Computed values

Q: What does r2SCAN+rVV10 give for α-cristobalite SiO2(101) with 4.9 F per nm², after replacing 0.6 O per nm² by 2 F each (1.63 nm² cell) (remark: from a provisional projection)?
A: The mean ICOHP per F-Si bond, added F with 1 Si neighbors is -9.12 eV and the ⟨ICOBI⟩(F–Si), added F, CN_Si = 1 is 0.67.